Computed values

HfNbPt14 in Cmmm by PET-MAD-S 1.6 (machine-learned potential) -> transverse wave speed c_T in a polycrystalline solid 2.033 km/s, Debye temperature derived from elastic moduli 271.6 K
Sr8Si3GeO16 in P1 by rigid-ion Morse (force field) -> transverse wave speed c_T in a polycrystalline solid 2.803 km/s, Debye temperature derived from elastic moduli 378.6 K
GaInSc₆N₈ in C2 by PET-MAD-S 1.6 (machine-learned potential) -> transverse wave speed c_T in a polycrystalline solid 5.037 km/s, Debye temperature derived from elastic moduli 740.5 K
Fe12CoNi3 in Pm-3m by PBEsol -> transverse wave speed c_T in a polycrystalline solid 3.237 km/s, Debye temperature derived from elastic moduli 483.3 K
Hg₄Zn₄SeSTe₆ in Cm by Stillinger-Weber (force field) -> transverse wave speed c_T in a polycrystalline solid 1.627 km/s, Debye temperature derived from elastic moduli 176.7 K
Ru₃OsTi₂Si₂ in Pn3̄m by PET-OMAD-S (machine-learned potential) -> transverse wave speed c_T in a polycrystalline solid 3.658 km/s, Debye temperature derived from elastic moduli 513.4 K
W2Mo2NbCrC6 in Cm by r2SCAN -> transverse wave speed c_T in a polycrystalline solid 4.664 km/s, Debye temperature derived from elastic moduli 708.1 K
Ti4CdCu in Pmmn by PBEsol -> transverse wave speed c_T in a polycrystalline solid 2.610 km/s, Debye temperature derived from elastic moduli 344.8 K
Sr3Ca3Sn2Si in P-62c by PET-MAD-S 1.6 (machine-learned potential) -> transverse wave speed c_T in a polycrystalline solid 2.406 km/s, Debye temperature derived from elastic moduli 246.3 K
Sr5CaSn10 in Amm2 by r2SCAN -> transverse wave speed c_T in a polycrystalline solid 1.946 km/s, Debye temperature derived from elastic moduli 204.7 K
Ni₄Pd₃Pt in I4/mmm by PBEsol -> transverse wave speed c_T in a polycrystalline solid 2.693 km/s, Debye temperature derived from elastic moduli 385.2 K
PtPd₅Yb₂ in I4/mmm by PET-OMat-S (machine-learned potential) -> transverse wave speed c_T in a polycrystalline solid 2.133 km/s, Debye temperature derived from elastic moduli 276.0 K
Ta4Ru2NiPdSn4 in I-4 by MACE-MPA-0 (machine-learned potential) -> transverse wave speed c_T in a polycrystalline solid 2.159 km/s, Debye temperature derived from elastic moduli 269.9 K
Cd₅Zn₃Hg₂S₄Se₆ in Cm by Stillinger-Weber (force field) -> transverse wave speed c_T in a polycrystalline solid 2.262 km/s, Debye temperature derived from elastic moduli 257.1 K
Al₆RhRuNb₄ in P3̄m1 by PET-MAD-S 1.6 (machine-learned potential) -> transverse wave speed c_T in a polycrystalline solid 3.790 km/s, Debye temperature derived from elastic moduli 504.7 K
AlMg₃Co₆Si₂ in Immm by r2SCAN -> transverse wave speed c_T in a polycrystalline solid 4.439 km/s, Debye temperature derived from elastic moduli 648.3 K
Zr4SiGe7 in Cm by SevenNet-l3i5 (machine-learned potential) -> transverse wave speed c_T in a polycrystalline solid 2.702 km/s, Debye temperature derived from elastic moduli 340.7 K
Al₂MoTa₂W₃ in Pm by EAM (force field) -> transverse wave speed c_T in a polycrystalline solid 2.692 km/s, Debye temperature derived from elastic moduli 347.9 K
Be2Mg4TeSe2S3 in Cm by PET-OMAD-S (machine-learned potential) -> transverse wave speed c_T in a polycrystalline solid 2.435 km/s, Debye temperature derived from elastic moduli 290.2 K
Cs2K3NaI6 in Cm by MACE-MPA-0 (machine-learned potential) -> transverse wave speed c_T in a polycrystalline solid 1.222 km/s, Debye temperature derived from elastic moduli 111.7 K
EuBa₃H₄Cl₄ in I4mm by PET-OMat-S (machine-learned potential) -> transverse wave speed c_T in a polycrystalline solid 2.027 km/s, Debye temperature derived from elastic moduli 237.1 K
AuZrHf₂N in P4/mmm by PBEsol -> transverse wave speed c_T in a polycrystalline solid 2.602 km/s, Debye temperature derived from elastic moduli 337.7 K
CuPdAu7 in P312 by PET-OMAD-S (machine-learned potential) -> transverse wave speed c_T in a polycrystalline solid 1.251 km/s, Debye temperature derived from elastic moduli 167.3 K
Be₂Si₂AsP₃ in Pm by SevenNet-0 (machine-learned potential) -> transverse wave speed c_T in a polycrystalline solid 2.843 km/s, Debye temperature derived from elastic moduli 369.2 K
K₄ICl₃ in Pm3̄m by r2SCAN -> transverse wave speed c_T in a polycrystalline solid 1.961 km/s, Debye temperature derived from elastic moduli 198.2 K
Cd2Hg3SeTe4 in C2 by PET-MAD-S 1.6 (machine-learned potential) -> transverse wave speed c_T in a polycrystalline solid 1.346 km/s, Debye temperature derived from elastic moduli 139.1 K
Cd2Zn4STe4Se in Cm by PET-OMat-S (machine-learned potential) -> transverse wave speed c_T in a polycrystalline solid 1.906 km/s, Debye temperature derived from elastic moduli 206.4 K
Cs2Ti2Te3Se in P1 by SevenNet-0 (machine-learned potential) -> transverse wave speed c_T in a polycrystalline solid 0.863 km/s, Debye temperature derived from elastic moduli 83.20 K
Zn₈Mg₂Se₂TeS₇ in Pm by SevenNet-l3i5 (machine-learned potential) -> transverse wave speed c_T in a polycrystalline solid 2.354 km/s, Debye temperature derived from elastic moduli 279.0 K
Ge₂SnSiO₈ in P1̄ by rigid-ion Morse (force field) -> transverse wave speed c_T in a polycrystalline solid 4.907 km/s, Debye temperature derived from elastic moduli 761.9 K
GaAlSc₆O in F4̄3m by r2SCAN -> transverse wave speed c_T in a polycrystalline solid 3.595 km/s, Debye temperature derived from elastic moduli 447.1 K
Sn₂Zn₂Ag₃CuS₈ in P1 by PBEsol -> transverse wave speed c_T in a polycrystalline solid 1.993 km/s, Debye temperature derived from elastic moduli 240.1 K